Computed values

Ti (titanium) (P63/mmc, no. 194), Cd substituting for Ti at the I2 intrinsic stacking fault on (0001) by DFT-r2SCAN (remark: this method missed its lab check; this method probably overstates the magnetism) → change in fault energy per 1% of sites, estimated for a dilute random solid solution -26.2 mJ/m²